{"formula": "LaCu2", "sg": "I41/amd", "case": "(110) surface, 12.7 Å film", "xc": "SG4", "remark": "doubtful: it includes the strain energy of another functional's geometry", "E_surf [J/m2]": 1.10}
{"formula": "Co3Ga2Al2(10-11) slab", "sg": "R-3m, #166", "case": "10.2 Å thick layer", "xc": "PBEsol", "total magnetic moment per atom [μB per atom]": 0.11}
{"formula": "PtNi2Cu3", "sg": "P3m1", "case": "(11-20) surface, 3.9 Å film", "xc": "PBEsol", "work function [eV]": 4.83}
{"formula": "Hf3Ge2", "sg": "P4/mbm, #127", "case": "Ni substituting for Hf (4-fold site), 1 out of 18", "xc": "PBEsol+DMFT", "largest lasting magnetic moment of any d shell in the paramagnetic regime [Bohr magnetons]": 0.189, "instantaneous d-shell moment (maximum over sites) [Bohr magnetons]": 1.045}
{"formula": "Ir3Zn", "sg": "P-6m2", "xc": "SOGGA", "density of electronic states g(E) within roughly 0.4 eV on either side of the Fermi level [states/eV per atom]": 0.984}
{"formula": "Ca3Au9Sn2", "sg": "C2/m", "case": "neutral Au vacancy (next to 4 Au and 4 Sn), 28-atom cell, from the pure elements", "xc": "PET-OMat-S (machine-learned potential)", "defect formation energy [eV]": 0.74}
{"formula": "Ba4ZnIn2", "sg": "I4/mmm", "case": "Al substituting for In, 1 in 8", "xc": "r2SCAN", "unit-cell edge length a [Å]": 8.468, "cell length c [Å]": 8.224, "average distance from the dopant site to its 8 nearest neighbors [Å]": 3.602, "lattice volume change on a per-atom basis [%]": -0.561}
{"formula": "Si6GeSn5", "sg": "Cm, #8", "xc": "BEEF-vdW", "density of electronic states g(E) within roughly 0.4 eV on either side of the Fermi level [states/eV per atom]": 0.115}
{"formula": "Zr2RhAu6(001) slab", "sg": "C2/m, #12", "case": "18.7 Å thick layer", "xc": "PBEsol", "E_surf [J/m2]": 1.72}
{"formula": "NaAgIn2Te4(100) slab", "sg": "I-42m, #121", "case": "16.0 Å thick layer", "xc": "r2SCAN", "CBM depth below vacuum [eV]": 4.38}
{"formula": "Ta7V6(10-11) slab", "sg": "R-3m, #166", "case": "12.9 Å thick layer", "xc": "HSE06", "work function [eV]": 4.07}
{"formula": "ScAlO3", "sg": "P21/m, #11", "xc": "mTASK", "calculated band gap Eg [eV]": 6.66}
{"formula": "2H-WTe2", "case": "Ti substituting for W, x_Ti = 12.5%", "xc": "r2SCAN+rVV10", "remark": "doubtful: the moment doesn't fit the electron count, so bands are partly filled on this k-mesh", "net μ_spin per cell [Bohr magnetons]": 1.443, "largest on-site spin moment [Bohr magnetons]": 0.283}
{"formula": "Cs2KRbCa4Bi4", "sg": "I4mm, #107", "xc": "r2SCAN", "speed of sound (shear waves, polycrystal) [km s⁻¹]": 1.381, "Debye temperature (elastic) [K]": 130.0}
{"formula": "ZrNbGa", "sg": "I4/mmm, #139", "xc": "SevenNet-0 (machine-learned potential)", "bulk elastic modulus [GPa]": 109}
{"formula": "W2SnS5Te", "sg": "Cm, #8", "xc": "r2SCAN", "remark": "doubtful: it includes the strain energy of another functional's geometry", "formation energy [eV per atom]": -0.46}
{"formula": "Pd4GeSe8", "sg": "I-4m2", "case": "neutral Ge-on-Se antisite (3-fold site), 26-atom cell", "xc": "PBEsol", "density of electronic states g(E) within roughly 0.4 eV on either side of the Fermi level [states/eV per atom]": 0.464}
{"formula": "SiSb4Te7", "sg": "P-3m1, #164", "case": "P substituting for Si, 1 out of 4", "xc": "r2SCAN+rVV10", "unit-cell edge length a [Å]": 4.253, "cell length c [Å]": 24.03, "average distance from the dopant site to its 6 nearest neighbors [Å]": 2.952, "lattice volume change on a per-atom basis [%]": 0.126}
{"formula": "MgIn7", "sg": "Fm-3m, #225", "case": "neutral vacant In site (next to 10 In and 2 Mg), 32-atom supercell", "xc": "LDA", "remark": "doubtful", "density of electronic states g(E) within roughly 0.4 eV on either side of the Fermi level [states/eV per atom]": 0.501}
{"formula": "Hf3P(110) slab", "sg": "I-4, #82", "case": "15.0 Å thick layer", "xc": "r2SCAN", "E_surf [J/m2]": 2.01}
{"formula": "CuInHfSe4", "sg": "Imma, #74", "xc": "PBEsol0", "calculated widest DOS gap near the Fermi level EF [eV]": 1.446, "calculated electronic gap between occupied and empty levels [eV]": 1.446}
{"formula": "CaTa3O8", "sg": "Cm, #8", "xc": "r2SCAN", "mass per unit volume [g/cc]": 6.838, "average nearest-neighbor distance ⟨dNN⟩ [Å]": 1.948, "unit-cell edge length a [Å]": 13.20, "cell length b [Å]": 3.912, "cell length c [Å]": 6.928, "lattice parameter β (conventional cell) [deg]": 105.2}
{"formula": "CaB2N4H16", "sg": "C2/m, #12", "case": "Cd substituting for B, 1 out of 6", "xc": "LDA", "net μ_spin per cell [Bohr magnetons]": 1, "largest on-site spin moment [Bohr magnetons]": 0.159}
{"formula": "MgIrGe", "sg": "P4/nmm, #129", "xc": "r2SCAN", "mean atomic volume [Å^3/atom]": 17.1}
{"formula": "InAu2Sb", "sg": "P-6m2, #187", "case": "neutral In-on-Sb antisite, 32-atom supercell", "xc": "HSE06", "density of electronic states g(E) within roughly 0.4 eV on either side of the Fermi level [states/eV per atom]": 0.255}
{"formula": "Ti4Mo3(10-11) slab", "sg": "R-3m, #166", "case": "11.3 Å thick layer", "xc": "PBEsol", "density of electronic states g(E) within roughly 0.2 eV on either side of the Fermi level [states/eV per atom]": 1.540}
{"formula": "GeSb2Se2Te2", "sg": "R-3m, #166", "xc": "PBEsol", "remark": "without LO-TO splitting", "maximum zone-center phonon frequency (no LO-TO splitting) [1/cm]": 175}
{"formula": "FrKAu4P2", "sg": "I-4m2, #119", "case": "neutral vacant Fr site, 32-atom supercell", "xc": "r2SCAN", "average displacement of first-nearest-neighbor atoms away from the defect site [Å]": -0.158, "maximum host-atom displacement [Å]": 0.795}
{"formula": "Ti3AlC", "sg": "Pm-3m, #221", "case": "Zr substituting for Ti, 1 out of 24", "xc": "HSE06", "density of electronic states g(E) within roughly 0.4 eV on either side of the Fermi level [states/eV per atom]": 0.451}
{"formula": "Gd5V2O12", "sg": "C2, #5", "xc": "r2SCAN", "largest on-site spin moment [Bohr magnetons]": 6.753}
{"formula": "PdSiS3", "sg": "C2/m, #12", "case": "Bi substituting for Pd, 1 out of 6", "xc": "r2SCAN+rVV10", "remark": "doubtful", "net μ_spin per cell [Bohr magnetons]": 1, "largest on-site spin moment [Bohr magnetons]": 0.489}
{"formula": "Ti2FeCoSb2", "sg": "R3m", "case": "neutral Sb-on-Co antisite, 24-atom cell", "xc": "PBEsol", "density of electronic states g(E) within roughly 0.4 eV on either side of the Fermi level [states/eV per atom]": 0.374, "net μ_spin per cell [Bohr magnetons]": 0.000, "largest on-site spin moment [Bohr magnetons]": 0.000}